Calculated properties

Calculations on the (110) surface of tetragonal strontium carbide in I4/mmm (film 11.6 angstroms in thickness) with HSE06@PBE yield a computed VBM–CBM gap of 2.97 eV.

With GGA-PBEsol, we obtain for the (101) surface of cupric oxide (CuO) in P4₂/mmc (film 7.6 angstroms in thickness) a surface energy σ of 0.76 J m-2.

Calculations on N substituting for O in LiNbO2 in P63/mmc (1 in 16) with r²SCAN yield a ΔE_sub of 3.24 eV.

With GGA-PBEsol, we obtain for the (112̄0) surface of AgCu₂ in P3̄m1 (film 5.4 angstroms in thickness) a work function of 4.40 eV.

With r²SCAN, we obtain for NbTi3Si2Ge2 in Pmmm a heat of formation of -0.45 eV per atom.

Calculations on the (110) surface of face-centered cubic copper (film 6.2 angstroms in thickness) with LDA yield an average DOS within approximately ±0.2 eV of the Fermi level of 0.270 states/eV per atom.

With GGA-PBE, we obtain for N_O (next to 3 Al) in In₂GaAlO₆ in P6̄m2 (substitution level 1/18) a net spin magnetic moment per cell of 1.001 Bohr magnetons and a maximum atom-resolved spin moment of 0.550 Bohr magnetons.

With GGA-PBEsol, we obtain for WZ aluminum arsenide an a of 4.010 angstrom and a unit cell dimension c of 6.581 angstrom.

Calculations on the (112̄0) surface of α-NaFeO2-type potassium bismuth sulfide (film 8.3 angstroms in thickness) with GGA-PBE yield a mean NN distance of 2.736 angstrom, a height difference between the highest and lowest nuclei in the film of 6.866 angstrom and a shortest interatomic distance of 2.575 angstrom.

With r²SCAN, we obtain for Zr_Hf in Hf₂Ti₂AlN₃ in P6₃/mmc (doped with 25% zirconium) an average DOS within approximately ±0.4 eV of the Fermi level of 0.269 states/eV per atom.

Calculations on neutral v_Al (6-fold site) in YScAlN₃ in Pm (supercell of 24 atoms) with GGA-PBE yield a mean outward relaxation of the nearest neighbours around the defect of 0.147 angstrom and a maximum atomic displacement in the host lattice of 0.209 angstrom.

Calculations on Sn₆GeSi₅ in P1 with r²SCAN yield an a of 4.236 angstrom, a b lattice parameter of 7.408 angstrom and a unit cell dimension c of 11.28 angstrom.

Calculations on the (110) surface of zinc-blende Si₀.₅Ge₀.₅ (H-terminated 7.9 Å slab) with GGA-PBE yield an E_vac − E_VBM of 4.62 eV.

Calculations on the (111) surface of TiAg₃ in Pm3̄m (film 4.7 angstroms in thickness) with GGA-PBEsol yield a surface energy σ of 1.06 J m-2.

With GGA-PBE, we obtain for F substituting for O (6-fold site) in A-type Y2O3 in P-3m1 (under +1% of biaxial strain in the (0001) plane, 1 in 18) an a of 3.705 angstrom, a unit cell dimension c of 5.842 angstrom, an average of the 6 shortest interatomic distances from the doping site of 2.700 angstrom and a per-atom volume change ΔV/V_0 of 0.082 %.

Calculations on neutral Nᵢ in ordered W₀.₅Mo₀.₅N in P6₃/mmc (pure-element reservoirs, 32-atom supercell) with GGA-PBE yield an E_form of 5.12 eV.

With r2SCAN+D3(BJ), we obtain for a 2D sheet of rhombohedral bismuth selenide in R3̄m (3-layer stack) an E_vac − E_VBM of 5.79 eV.

Calculations on neutral Cuᵢ in orthorhombic tridymite (silica) in C222₁ (supercell of 36 atoms) with GGA-PBEsol yield a maximum atomic displacement in the host lattice of 0.958 angstrom.

Calculations on the (11-20) surface of GaBAs2 in P3m1 (7.4 Å film) with PET-OMat-S (machine-learned potential) yield a surface energy σ of 0.32 J m-2.

With GGA-PBEsol, we obtain for the (101̄0) surface of hexagonal PtSn (film 14.3 angstroms in thickness) a surface energy σ of 1.09 J m-2.

With PBE+D3(BJ), we obtain for a 2D sheet of WMoS₂Te₂ in Pm (1L) an average DOS within approximately ±0.2 eV of the Fermi level of 0.344 states/eV per atom.

Calculations on Hf2MoWO10 in Cm with CHGNet 0.3.0 (machine-learned potential) yield a volume of 14.2 Å3/atom.

Calculations on a neutral Te-on-Ga antisite (site 3 of 3) in a sheet of GaTe (36-atom cell) with HSE03 (remark: doubtful) yield a computed width of the largest electronic gap close to E_F of 0.792 eV.

Calculations on the (112̄0) surface of rhombohedral bismuth (film 11.5 angstroms in thickness) with GGA-PBE yield a surface energy σ of 0.35 J m-2. When Bi (phase not stated) is measured, the mean surface energy is 0.55 J/m² (523 K).

Calculations on SbNbSe4 in P2/m with GGA-PBE (remark: doubtful: it includes the strain energy of another functional's geometry) yield a heat of formation of -0.48 eV per atom.

With GGA-PBE, we obtain for the (110) surface of chalcopyrite LiInTe2 in I-42d (6.9 Å film) a surface energy σ of 0.29 J m-2.

Calculations on Ni₃RuSi₈ in Pm3̄m with r²SCAN yield a computed VBM–CBM gap of 0.00 eV.

Calculations on the (001) surface of BaPtAs in P2₁3 (film 6.8 angstroms in thickness) with GGA-PBE yield an average DOS within approximately ±0.2 eV of the Fermi level of 0.325 states/eV per atom.

With GGA-PBEsol, we obtain for neutral v_S in CrNb₃S₆ in P6₃22 (pure-element reservoirs, 40-atom supercell) an E_form of 3.68 eV.

Calculations on the (001) surface of GeSi4 in C2/m (8.3 Å film, hydrogen-capped) with LDA yield an electron affinity of 3.76 eV.

Calculations on a 2D sheet of alpha-mercurous molybdate in C2/c (1L) with LDA (remark: doubtful) yield a reciprocal of the direction-averaged inverse hole effective mass of 0.978 m₀.

Calculations on a 2D sheet of ordered In₀.₅Ga₀.₅S in R3m (2-layer stack) with PBE+D3(BJ) (remark: doubtful) yield an electron affinity of 4.84 eV.